Computed values

Crystal & Space group & Theory & Shear modulus [GPa] & Young's modulus E [GPa] & Poisson's ratio & Calculated density [g/cm3] & Bulk modulus (K) [GPa] & Universal elastic anisotropy index \\
\hline
SnGaV$_{4}$C$_{2}$ & P$\bar{6}$m2 & DFT (r2SCAN) & 106 & 261 & 0.24 & 6.88 & 165 & 0.07 \\
RuMgY$_{2}$ & P4/mmm & DFT (r2SCAN) & 28.6 & 73.7 & 0.29 & 5.20 & 53.2 & 1.7 \\
GaNi$_{2}$Er$_{6}$ & Immm & DFT (r2SCAN) & 28.2 & 74.1 & 0.31 & 9.39 & 65.7 & 0.19 \\
Ca3In2P4 & C2/c & DFT (r2SCAN) & 26.4 & 66.6 & 0.26 & 3.48 & 39.5 & 2.1 \\
PdCu4Zn5 & P4/mmm & DFT (r2SCAN) & 33.7 & 93.5 & 0.39 & 8.95 & 139 & 27 \\
Co$_{3}$MgO$_{6}$ & C2 & r2SCAN+U & 81.6 & 204 & 0.25 & 5.04 & 125 & 1.2 \\
YScAgZn & F-43m & DFT (r2SCAN) & 30.8 & 81.3 & 0.32 & 5.97 & 76.0 & 0.55 \\
hexagonal TmAl$_3$C$_3$ & P6$_3$/mmc & DFT (r2SCAN) & 152 & 352 & 0.16 & 5.55 & 172 & 0.02 \\